With r2SCAN shifted to the HSE06 gap, we obtain for Ag₂BaF₈Ga (space group P-1, no. 2) an index of refraction at 589 nm for light polarized 15° from the c-axis of 1.06, an index of refraction at 21° to the a-axis for a wavelength of 589 nm of 1.55 and a refractive index at 589 nm in a direction 22° from the b axis of 1.63. Calculations on C₁₁H₅F₄NO (space group P-1, no. 2) with r2SCAN+rVV10 shifted to the HSE06 gap yield an index of refraction at 589 nm for light polarized 44° from the c-axis of 1.48, an index of refraction at 47° to the a-axis for a wavelength of 589 nm of 1.99 and an index of refraction at 589 nm for light polarized 46° from the c-axis of 2.27. With r2SCAN+rVV10 shifted to the HSE06 gap, we obtain for AgBiO2 (space group P21/m) a refractive index at 589 nm nearly parallel to a* of 2.43, an index of refraction at 589 nm for light polarized 8° from the c-axis of 2.59 and a refractive index for 589 nm light polarised parallel to the b-axis of 2.65. With r2SCAN shifted to the HSE06 gap, we obtain for NaCe3GeS7 (space group P63) a RI at 589 nm (polarization ⊥ c) of 2.37 and an index of refraction along c at a wavelength of 589 nm of 2.39. Calculations on Ca2YBiO6 (space group R3) with r2SCAN shifted to the HSE06 gap yield a RI at 589 nm (polarization ⊥ c) of 2.05 and an index of refraction along c at a wavelength of 589 nm of 2.02. Experiment gives MgO3Ti (R-3) a refractive index of 2.28 (geikielite, at 589 nm, in the basal plane) and a refractive index of 1.95 (geikielite, at 589 nm, along c). Calculations on geikielite (MgO₃Ti) (space group R-3, no. 148) with r2SCAN shifted to the HSE06 gap yield a RI at 589 nm (polarization ⊥ c) of 2.16 and an index of refraction along c at a wavelength of 589 nm of 1.98. Calculations on RaRbS₄V (space group P2₁/m, no. 11) with r2SCAN+rVV10 shifted to the HSE06 gap yield an index of refraction at 589 nm for light polarized 32° from the c-axis of 2.37, an index of refraction at 13° to the a-axis for a wavelength of 589 nm of 2.52 and a refractive index for 589 nm light polarised parallel to the b-axis of 2.54. Calculations on BaIn₂Te₄ (space group I4/m, no. 87) with r2SCAN+rVV10 shifted to the HSE06 gap yield a RI at 589 nm (polarization ⊥ c) of 3.17 and an index of refraction along c at a wavelength of 589 nm of 3.52.